Calculated properties

We ran r2SCAN+rVV10 on NiPtGe2(0 1 0) surface (Pmc21, #26) (12.1 Å thin film) (remark: doubtful: it includes the strain energy of another functional's geometry) and found that its surface energy is 2.04 J/m².
We ran PBE on a (1 1 1)-oriented surface of cuprite (copper(I) oxide) (9.9 Å thin film) and found that its surface energy is 0.74 J/m².
When D022 vanadium trialuminide(1 0 0) surface (5.7 Å thin film) is calculated with r2SCAN, the surface energy is 2.10 J/m².
We ran revTPSS on the (010) surface of Sc3InAlN5 (Imm2) (4.5 Å film) (remark: doubtful: it includes the strain energy of another functional's geometry) and found that its surface energy is 1.08 J/m².
We ran MACE-MPA-0 (machine-learned potential) on the (11-20) surface of wurtzite CdTe (P63mc) (4.6 Å film) and found that its surface energy is 0.14 J/m².
We ran PBE on a (1 1 1)-oriented surface of Pd (palladium) (Fm-3m, #225) (9.0 Å thin film) (remark: doubtful: it includes the strain energy of another functional's geometry) and found that its surface energy is 1.30 J/m². In the lab, Pd (fcc, Fm-3m) shows a mean surface energy of 2.1 J/m².
When rutile titania(1 0 0) surface (13.8 Å thin film) is calculated with LAK (remark: doubtful: it includes the strain energy of another functional's geometry), the surface energy is 1.12 J/m². Measurements on TiO2 (rutile, P42/mnm) find a mean surface energy of 2.2 J/m² (anhydrous surface).
We ran EAM (force field) on hexagonal close-packed ruthenium metal(0001) surface (10.6 Å thin film) and found that its surface energy is 3.03 J/m².
We ran PBEsol on Sc2Se2Te(1 0 0) surface (I-4m2, #119) (4.1 Å thin film) and found that its surface energy is 0.44 J/m².
We ran MACE-MPA-0 (machine-learned potential) on the (010) surface of Ge2SiC3 (Cm) (9.6 Å film) and found that its surface energy is 0.87 J/m².
We ran PBE on the (110) surface of rock-salt HfN (Fm-3m) (8.0 Å film) and found that its surface energy is 2.68 J/m².
We ran PBEsol on gallium-I(0 1 0) surface (7.6 Å thin film) and found that its surface energy is 0.91 J/m². Measurements on Ga (Cmce) find a mean surface energy of 0.77 J/m² (293 K).